Within DFT-r2SCAN, Ru on Ta's site in amorphous Ni50Ta50 (mean over sites) (remark: not checked against measurements; a learned potential made the glass; only 2 sites gave a value) is found to have a substitution energy (against bulk Ru and bulk Ta) of -0.57 eV. one Pt atom filling a single Ni vacancy 3.8 Å beneath the Si-terminated (111) facet of NiSi<sub>2</sub> was studied in BEEF-vdW on rescaled rev-vdW-DF2 geometries (remark: the same calculation in rev-vdW-DF2 missed its lab check on pure metals), where its substitution energy (Pt taken from solid Pt, Ni returned to ferromagnetic solid Ni) equals 0.06 eV. Ni in place of one Si atom 3.5 Å below the Ni-terminated δ-Ni2Si(100) surface (indices refer to a cell with b < a < c) was studied in BEEF-vdW on rescaled rev-vdW-DF2 geometries (remark: the same calculation in rev-vdW-DF2 missed its lab check on pure metals; the clean slab may be magnetic), where its substitution energy (Ni taken from ferromagnetic solid Ni, Si returned to solid Si) equals 1.72 eV. Within rev-vdW-DF2, Ni substituting for one Rh atom in the first layer of the Rh(100) surface (remark: this method missed its lab check on pure metals; run without spin, though it may be magnetic) is found to have a substitution energy (Ni taken from ferromagnetic solid Ni, Rh returned to solid Rh) of -0.02 eV and a segregation energy (from the like site 3.7 Å deep, negative if this site is favored) of -0.26 eV. Within RPBE on rescaled rev-vdW-DF2 geometries, one N atom filling a single Nb vacancy 3.3 Å beneath the Si-terminated (10-12) facet of NbSi<sub>2</sub> (N displaced from the lattice site after relaxation) (remark: the same calculation in rev-vdW-DF2 missed its lab check on pure metals) is found to have a substitution energy (N taken from gaseous NH3 minus 3/2 H2, Nb returned to solid Nb) of 4.75 eV and a segregation energy (from the like site 4.1 Å deep, negative if this site is favored) of -0.67 eV. Within r2SCAN+rVV10 on rescaled rev-vdW-DF2 geometries, one scandium atom replacing silicon in the outermost plane of the silicon-terminated (111) face of TiSi<sub>2</sub> in the C54 structure (unit cell with a < b < c) (remark: the same calculation in rev-vdW-DF2 missed its lab check on pure metals; the clean surface is partly reconstructed) is found to have a substitution energy (Sc taken from solid Sc, Si returned to solid Si) of 0.13 eV and a segregation energy (from the like site 4.4 Å deep, negative if this site is favored) of -0.83 eV. substitutional W at the Rh site 2.3 Å below the Al/Rh-terminated RhAl(110) surface was studied in r2SCAN+rVV10 on rescaled rev-vdW-DF2 geometries (remark: the same calculation in rev-vdW-DF2 missed its lab check on pure metals), where its substitution energy (W taken from solid W, Rh returned to solid Rh) equals 3.87 eV and its segregation energy (from the like site 4.3 Å deep, negative if this site is favored) equals 0.15 eV. Within rev-vdW-DF2, substitutional Pt at the Ni site 2.1 Å below the Al/Ni-terminated NiAl(110) surface (remark: this method missed its lab check on pure metals) is found to have a substitution energy (Pt taken from solid Pt, Ni returned to ferromagnetic solid Ni) of -0.59 eV and a segregation energy (from the like site 4.2 Å deep, negative if this site is favored) of -0.14 eV. Within rev-vdW-DF2, one arsenic atom substituting for silicon in the uppermost plane of the silicon-terminated (112) face of tetragonal MoSi<sub>2</sub> (remark: this method missed its lab check on pure metals) is found to have a substitution energy (As taken from gaseous AsH3 minus 3/2 H2, Si returned to solid Si) of -1.35 eV and a segregation energy (from the like site 4.4 Å deep, negative if this site is favored) of -1.13 eV. In in place of one Al atom 2.5 Å below the Al/Sc-terminated Al3Sc(111) surface was studied in rev-vdW-DF2 (remark: this method missed its lab check on pure metals), where its substitution energy (In taken from gaseous InH3 minus 3/2 H2, Al returned to solid Al) equals -1.74 eV and its segregation energy (from the like site 4.9 Å deep, negative if this site is favored) equals -0.05 eV. Within r2SCAN+rVV10 on rescaled rev-vdW-DF2 geometries, the Si-terminated TaSi<sub>2</sub>(10-12) slab with one Ru atom substituted for Si in its uppermost atomic plane (Ru displaced from the lattice site after relaxation) (remark: the same calculation in rev-vdW-DF2 missed its lab check on pure metals) is found to have a substitution energy (Ru taken from solid Ru, Si returned to solid Si) of 1.99 eV and a segregation energy (from the like site 4.2 Å deep, negative if this site is favored) of 0.22 eV. P in place of one Al atom in the top plane of the Al/Ru-terminated RuAl(110) surface was studied in rev-vdW-DF2 (remark: this method missed its lab check on pure metals), where its substitution energy (P taken from gaseous PH3 minus 3/2 H2, Al returned to solid Al) equals -0.99 eV and its segregation energy (from the like site 4.2 Å deep, negative if this site is favored) equals -0.54 eV. a single F-for-Ta substitution 0.6 Å deep in the N-terminated ε-TaN(10-11) slab (F displaced from the lattice site after relaxation) was studied in r2SCAN+rVV10 on rescaled rev-vdW-DF2 geometries (remark: the same calculation in rev-vdW-DF2 missed its lab check on pure metals; metastable, as the impurity lies over 1 eV lower away from the site), where its substitution energy (F taken from gaseous HF minus ½ H2, Ta returned to solid Ta) equals 0.26 eV. Within RPBE on r2SCAN geometries, substitutional thallium on an palladium site in a-Pd<sub>78</sub>Cu<sub>6</sub>Si<sub>16</sub> (mean across local environments, one per site) (remark: not checked against measurements; a learned potential made the glass) is found to have a substitution energy (against bulk Tl and bulk Pd) of 0.72 eV. Within rev-vdW-DF2, Ta substituting for one Pd atom in the first layer of the Pd(111) surface (remark: this method missed its lab check on pure metals) is found to have a substitution energy (Ta taken from solid Ta, Pd returned to solid Pd) of -2.29 eV and a segregation energy (from the like site 4.5 Å deep, negative if this site is favored) of 0.87 eV. Ag substituting for one Nb atom in the first layer of the Nb(110) surface was studied in RPBE on rescaled rev-vdW-DF2 geometries (remark: the same calculation in rev-vdW-DF2 missed its lab check on pure metals), where its substitution energy (Ag taken from solid Ag, Nb returned to solid Nb) equals -0.12 eV and its segregation energy (from the like site 4.6 Å deep, negative if this site is favored) equals -0.69 eV.